First-principles data

(10-11) HfZrN surface [P3m1]
functional: RPBE
adsorption energy of whole N2 in RPBE: -2.40 eV

Ti3InN [Pm-3m], (100) surface
functional: RPBE
adsorption energy of whole N2 in RPBE: -2.05 eV

(10-10) WC-type osmium monoboride surface
functional: RPBE
adsorption energy of whole N2 in RPBE: -0.64 eV

(100) Sr3InO surface [Pm-3m]
functional: RPBE
adsorption energy of whole N2 in RPBE: -0.25 eV

(001) Y3RhGa3 surface [Cmcm]
functional: RPBE
adsorption energy of whole N2 in RPBE: -0.48 eV

Fe2TiSi [Fm-3m], (110) surface
functional: RPBE
adsorption energy of whole N2 in RPBE: -1.33 eV

Ru2Ir [I4/mmm], (103) surface
functional: RPBE
adsorption energy of whole N2 in RPBE: -0.42 eV

(211) Th4AlGe surface [I422]
functional: RPBE
adsorption energy of whole N2 in RPBE: -2.87 eV

Ca19Ag8N7 [Fm-3m], (100) surface
functional: RPBE
adsorption energy of whole N2 in RPBE: -0.08 eV

(001) MoNiB2 surface [Pnma]
functional: RPBE
adsorption energy of whole N2 in RPBE: -0.51 eV

(10-13) CePd2In surface [P63/mmc]
functional: RPBE
adsorption energy of whole N2 in RPBE: -0.50 eV

TmPtGa [Pnma], (210) surface
functional: RPBE
adsorption energy of whole N2 in RPBE: -0.20 eV